* Pb5SnS6 (space group C2/m): r²SCAN+rVV10 Vzz at the Sn nucleus 0.34 ×10²¹ V/m², asymmetry parameter of the electric field gradient at Sn 0.01